Computed values

SevenNet-0 (machine-learned potential) predicts that Co₃Ru₃TaTi [P4mm, no. 99] has a cell volume per atom of 13.3 Å^3/atom.
r²SCAN gives CuMg₂Ni [Fm3̄m, no. 225] (remark: without LO-TO splitting) a highest optical phonon frequency at Γ of 309 1/cm.